ScCu7O12 (Im-3) by DFT (r2SCAN) -> density 6.092 g/cm³, mean distance to the closest neighbouring atom 1.909 Å, a-axis lattice constant 7.190 Å, average nearest-neighbor distance at the 12-coordinate Sc site 2.490 Å
Ag2AuCu5 (Amm2) by EAM (force field) -> relative energy vs. Cmmm ordering -10.14 meV atom⁻¹
TaNb2Mo3 (I4/mmm), I4/mmm order with 67% unlike pairs by r²SCAN+SOC -> average DOS within approximately ±0.4 eV of the Fermi level 0.695 states/eV per atom
Ti2PtNiSi2 (R3m), +2.4% [11-20] uniaxial strain by DFT (PBEsol) -> onset of the high-absorption region (α ≥ 10/μm) 1.456 eV, optical reflectance for 589 nm light 58.06 %, n at 589 nm 5.430, extinction coefficient κ (λ = 589 nm) 3.232, n at 193 nm 1.702, extinction coefficient κ (λ = 193 nm) 2.547
Sc2MnMoO6 (R3) by BEEF-vdW -> calculated bandgap 0.00 eV
Mg3Be4S3Te4 (R3m) by DFT (r2SCAN) -> hole effective mass mh* harmonically averaged over directions 0.486 m₀
Lu2Cu2SrPbS6 (Amm2), +0.75% [100] uniaxial strain by hybrid DFT (HSE06) -> volume per atom 21.3 Å^3/atom
Mo7Co (R-3m) by DFT (r2SCAN) (remark: not the ground state) -> density 9.995 g/cm³, mean distance to the closest neighbouring atom 2.672 Å, a-axis lattice constant 4.415 Å, lattice parameter c 21.57 Å, average nearest-neighbor distance at the 8-coordinate Mo site 2.701 Å
K2ScH5 (P4/mmm), on the lattice of K2AlH5 by HSE06+BSE -> binding energy E_bind of the lowest momentum-direct exciton 1.546 eV, lowest optically allowed excitonic transition energy 1.947 eV
Fe7Al (I4/mmm), (001) in-plane biaxial strain of +2.4% by DFT (LDA) -> net magnetic moment μ 1.59 Bohr magnetons per atom
RuPt (P4/mmm), +2.25% shear strain between [001] and [100] by DFT (LDA) -> average DOS within approximately ±0.2 eV of the Fermi level 1.301 states/eV per atom, mean Fermi velocity ⟨vF⟩ 4.959 10⁵ m/s, E_strained − E_unstrained 5.023 meV atom⁻¹, stress in shear 5.057 GPa
TaTiSn2Se8 (C2/m) by DFT (r2SCAN) -> density 5.849 g/cm³, mean distance to the closest neighbouring atom 2.612 Å, a-axis lattice constant 13.14 Å, unit cell dimension b 7.755 Å, lattice parameter c 7.339 Å, conventional-cell β 123.6 °
FeIr6Cu (P4/mmm), -2.4% [110] uniaxial strain by HSE12s -> average DOS within approximately ±0.2 eV of the Fermi level 0.634 states/eV per atom, spin polarization around the Fermi energy -32.88 %, maximum local spin moment 3.817 μ_B
HfV2N2 (Immm), keeping the HfTi2N2 lattice by PBEsol+DMFT -> highest long-lived on-site d-electron moment in the paramagnetic (PM) phase 0.371 μ_B, max. instantaneous d moment 1.846 μ_B, m*/m_band 1.407
CsGeF3 (R3c) by DFT (r2SCAN) -> density 4.062 g/cm³, mean distance to the closest neighbouring atom 2.107 Å, a-axis lattice constant 6.970 Å, lattice parameter c 15.30 Å, average nearest-neighbor distance at the 6-coordinate Ge site 2.435 Å
Pt2Ge3 (P-3m1) by hybrid DFT (HSE06) -> calculated bandgap 0.00 eV